First-principles data

r²SCAN+rVV10 predicts that C24H24N2O12 (P-1, No. 2) has an electrons per atom (filled shells, N 2p) of 3.0 and a band centre from the valence band top (filled shells, N 2p) of -6.85 eV.
r²SCAN gives MgHfCo2 (P4/mmm) a plasma frequency of 2.77 eV, a rms Fermi velocity of 4.06 ×10⁵ m/s, a resistivity times mean free path of 28.0 ×10⁻¹⁶ Ω m², a lowest plasma frequency of 1.90 eV, a highest plasma frequency of 3.12 eV and a resistivity times mean free path along best axis of 23.6 ×10⁻¹⁶ Ω m².
r²SCAN gives the 193Ir Mössbauer spectrum of CaIr(BO3)2 (R-3) an isomer shift against Ir metal (Ir) of -1.37 mm/s.
r²SCAN+rVV10 gives RhAuBi4 (P4/mmm) an elastic constant (C11) of 122 GPa, an elastic constant (C12) of 80.1 GPa, an elastic constant (C13) of 60.9 GPa, an elastic constant (C33) of 130 GPa, an elastic constant (C44) of 15.0 GPa and an elastic constant (C66) of 39.3 GPa.
r²SCAN predicts that SrLaMg2Ni intermetallic (P4/mmm, No. 123) has a formation energy of -0.13 eV/atom.
r²SCAN gives SrAg3In3 intermetallic (Pmmn, No. 59) an interband ε2 (0.5 eV) of 106, an interband ε2 (0.75 eV) of 69, an interband ε2 (1 eV) of 48, an interband ε2 (1.25 eV) of 36, an interband ε2 (1.5 eV) of 22 and an interband ε2 (2 eV) of 14.
r²SCAN predicts that La2YRhO6 (lanthanum yttrium rhodium oxide) (P21/c, No. 14) has a nearest neighbours (Rh–O) of 2.06 Å, a nearest neighbours (Y–O) of 2.21 Å and a nearest neighbours (La–O) of 2.40 Å.
r²SCAN+rVV10 gives FrK2Ag3As2 (R-3m) a mean Bader basin volume (Fr) of 40.9 Å³, a mean Bader basin volume (K) of 21.4 Å³, a mean Bader basin volume (Ag) of 25.4 Å³ and a mean Bader basin volume (As) of 34.5 Å³.
r²SCAN gives La2Zn (I4/mmm) (remark: metallic, and in good metals electrons carry most of the heat) a bulk over shear modulus of 1.54, a longitudinal sound speed of 3.28 km/s, a transverse sound speed of 1.94 km/s, a mean sound speed of 2.14 km/s, a Debye temperature of 205 K and a minimum lattice thermal conductivity of 0.41 W/(m K).
r²SCAN gives TmNi4P2 (thulium nickel phosphide) (P42/mnm, No. 136) a mean Bader charge (Tm) of 1.68 e, a mean Bader charge (Ni) of -0.01 e and a mean Bader charge (P) of -0.82 e.
r²SCAN gives β-SrSi2 (I41/amd) a field gradient Vzz (Sr) of -0.80 ×10²¹ V/m², a field gradient's asymmetry (Sr) of 0.00, a quadrupole coupling size (Sr) of 5.87 MHz, a highest NQR line (Sr) of 0.978 MHz, a field gradient Vzz (Si) of 4.13 ×10²¹ V/m² and a field gradient's asymmetry (Si) of 0.80.
r²SCAN predicts that Sc4Pt2CuZn intermetallic (R-3m, No. 166) has an elastic constant (C11) of 188 GPa, an elastic constant (C12) of 90.3 GPa, an elastic constant (C13) of 81.8 GPa, an elastic constant (C33) of 197 GPa, an elastic constant (C44) of 41.3 GPa and an elastic constant (C14) of -10.4 GPa.
r²SCAN predicts that LaPt3 intermetallic (R-3m, No. 166) has an elastic constant (C11) of 263 GPa, an elastic constant (C12) of 140 GPa, an elastic constant (C13) of 119 GPa, an elastic constant (C33) of 259 GPa, an elastic constant (C44) of 46.6 GPa and an elastic constant (C14) of 7.8 GPa.
r²SCAN predicts that Mg2Pd2Al intermetallic (C2/c, No. 15) has an interband ε2 (0.5 eV) of 91, an interband ε2 (0.75 eV) of 71, an interband ε2 (1 eV) of 48, an interband ε2 (1.25 eV) of 28, an interband ε2 (1.5 eV) of 20 and an interband ε2 (2 eV) of 16.
r²SCAN+rVV10 gives Ba3Pt2As4 (C2/m) an electrons per atom (filled shells, As 4p) of 4.0 and a band centre from the Fermi level (filled shells, As 4p) of -3.16 eV.
r²SCAN gives Hf3Rh2Sn3 intermetallic (P-62m, No. 189) a plasma frequency of 3.48 eV, a rms Fermi velocity of 4.37 ×10⁵ m/s, a resistivity times mean free path of 19.4 ×10⁻¹⁶ Ω m², a lowest plasma frequency of 3.01 eV, a highest plasma frequency of 4.28 eV and a resistivity times mean free path along best axis of 14.1 ×10⁻¹⁶ Ω m².